With r2SCAN+SOC, we obtain for Ti2FeNiIr2Ga2 (P-4m2) a μ_orb of Ti (spins ∥ c) of 0.001 μ_B, a μ_orb of Fe (spins ∥ c) of 0.038 μ_B, a μ_orb of Ni (spins ∥ c) of 0.011 μ_B, a mL(Ti) with spins along the a direction of 0.002 μ_B, a mL(Fe) with spins along the a direction of 0.039 μ_B and a mL(Ni) with spins along the a direction of 0.011 μ_B.
With r2SCAN+SOC, we obtain for ZrMnCoSi2 (I-4m2) a μ_orb of Zr (spins ∥ c) of 0.001 μ_B, a μ_orb of Mn (spins ∥ c) of 0.023 μ_B, a mL(Zr) with spins along the a direction of 0.004 μ_B and a mL(Mn) with spins along the a direction of 0.025 μ_B.
Calculations on MnRuRh4 (#123) with r2SCAN+SOC yield a μ_orb of Mn (spins ∥ c) of 0.021 μ_B and a mL(Mn) with spins along the a direction of 0.030 μ_B.
Calculations on TiCoSi (#189) with r2SCAN+SOC yield a μ_orb of Co (spins ∥ c) of 0.035 μ_B and a mL(Co) with spins along the a direction of 0.039 μ_B.
Calculations on MnFe (#74) with r2SCAN+SOC yield a mL(Mn) with spins along the a direction of 0.007 μ_B, a mL(Fe) with spins along the a direction of 0.045 μ_B, an orbital magnetic moment of manganese with spins along the b axis of 0.004 μ_B and an orbital magnetic moment of iron with spins along the b axis of 0.045 μ_B.
Calculations on pseudobrookite iron(III) titanate with r2SCAN+SOC yield a μ_orb of Fe (spins ∥ c) of 0.016 μ_B and a Fe orbital magnetic moment (spin quantization axis along [−0.86 1 0]) of 0.016 μ_B.
With r2SCAN+SOC, we obtain for TcI2Cl2 (#71) an orbital magnetic moment of technetium with spins along the b axis of 0.051 μ_B and a mL(Tc) with spins along the a direction of 0.045 μ_B.
With r2SCAN+SOC, we obtain for MnFeCo2 (#123) a μ_orb of Mn (spins ∥ c) of 0.012 μ_B, a μ_orb of Fe (spins ∥ c) of 0.048 μ_B, a mL(Mn) with spins along the a direction of 0.012 μ_B and a mL(Fe) with spins along the a direction of 0.047 μ_B.
Calculations on Ti5NbCo6 (#71) with r2SCAN+SOC yield a μ_orb of Nb (spins ∥ c) of -0.016 μ_B and a mL(Nb) with spins along the a direction of -0.012 μ_B.
Calculations on V2FePt2 (#12) with r2SCAN+SOC yield a V orbital magnetic moment (spin quantization axis along [0.34 0 1]) of -0.005 μ_B, a Fe orbital magnetic moment (spin quantization axis along [0.34 0 1]) of 0.052 μ_B, a Pt orbital magnetic moment (spin quantization axis along [0.34 0 1]) of 0.035 μ_B, an orbital magnetic moment of iron with spins along the b axis of 0.058 μ_B and an orbital magnetic moment of platinum with spins along the b axis of 0.023 μ_B.
Calculations on YMnIrGe2 (#119) with r2SCAN+SOC yield an orbital magnetic moment of yttrium with spins along the b axis of 0.005 μ_B, an orbital magnetic moment of manganese with spins along the b axis of 0.048 μ_B, an Y orbital magnetic moment (spin quantization axis along [1 0 −0.08]) of 0.002 μ_B and a Mn orbital magnetic moment (spin quantization axis along [1 0 −0.08]) of 0.057 μ_B.
With r2SCAN+SOC, we obtain for VPd9In2 (P4/mmm) a μ_orb of V (spins ∥ c) of 0.015 μ_B and a mL(V) with spins along the a direction of 0.014 μ_B.
With r2SCAN+SOC, we obtain for RbK2PtO4 (I-4m2) a μ_orb of Pt (spins ∥ c) of -0.006 μ_B, a μ_orb of O (spins ∥ c) of 0.029 μ_B and a mL(Pt) with spins along the a direction of 0.157 μ_B.
Calculations on MnNi2Zn2 (#12) with r2SCAN+SOC yield a Mn orbital magnetic moment (spin quantization axis along [0.28 0 1]) of 0.016 μ_B, a Ni orbital magnetic moment (spin quantization axis along [0.28 0 1]) of 0.017 μ_B, an orbital magnetic moment of manganese with spins along the b axis of 0.016 μ_B and an orbital magnetic moment of nickel with spins along the b axis of 0.020 μ_B.
Calculations on OsBr2F2 (#65) with r2SCAN+SOC yield a μ_orb of Os (spins ∥ c) of 0.064 μ_B, a μ_orb of F (spins ∥ c) of 0.018 μ_B, an orbital magnetic moment of osmium with spins along the b axis of 0.045 μ_B and an orbital magnetic moment of fluorine with spins along the b axis of 0.018 μ_B.
Calculations on FePt2Zn (I4/mmm) with r2SCAN+SOC yield a μ_orb of Fe (spins ∥ c) of 0.066 μ_B, a μ_orb of Pt (spins ∥ c) of 0.073 μ_B, a mL(Fe) with spins along the a direction of 0.064 μ_B and a mL(Pt) with spins along the a direction of 0.068 μ_B.